CsBa2I5 (P21/c): theory against experiment

Density: experiment: 4.8 g/cm³ | calculated: r²SCAN+rVV10 4.8 g/cm³